Task: estimate the DFT-PBE result for RhPtAl2 (P4/mmm).
Answer: DOS near E<sub>F</sub> (about ±0.2 eV) 0.385 states/eV per atom and mean magnitude of the group velocity on the Fermi surface 5.916 10⁵ m/s